DFT results

According to r2SCAN, an interstitial Mn in organosilicate glass (SiCOH) with CH$_2$ making up a quarter of the inter-silicon bridges (total cell charge 0, mean over cells of the lowest-energy site) (remark: the glass is a bond-switching model) has a Bader charge of Mn of 1.21 e and a net spin moment of 5 μB.

At the r2SCAN level, a single interstitial Mn atom in a-HfSiO$_4$ (charge state q = 0, arithmetic mean over cells) (remark: a learned potential made the glass) shows a Bader charge of Mn (at the start of migration) of 1.45 e, a net spin moment (at the start of migration) of 5 μB, a distance from Mn to its nearest atom (at the start of migration) of 2.11 Å and a strain energy of the glass (at the start of migration) of 6.95 eV.

At the r2SCAN level, a substitutional manganese impurity at the molybdenum site in MoC in P$\bar{6}$m2, no. 187 shows a Bader charge of Mn of 0.93 e, a magnetic moment of Mn of 0.86 μB, a relaxation volume of -4.2 Å³, a shortest Mn-C distance of 2.15 Å and a shortest Mn-Mo distance of 2.79 Å.